First-principles data

compound  symmetry  case  theory  result
tetragonal MgAg₂Cu  I4/mmm, tetragonal  ε_biax = +1.2% in the (110) plane  r2SCAN+SOC  average DOS within approximately ±0.2 eV of the Fermi level 0.284 states/eV per atom; mean magnitude of the group velocity on the Fermi surface 12.63 10⁵ m/s; strain energy per atom 1.905 meV per atom; mean biaxial stress (tension positive) 1.721 GPa
tetragonal ordered Hf₁.₅Zr₀.₅Sn  P4̄m2, tetragonal  -  HSE12s  average DOS within approximately ±0.2 eV of the Fermi level 0.590 states/eV per atom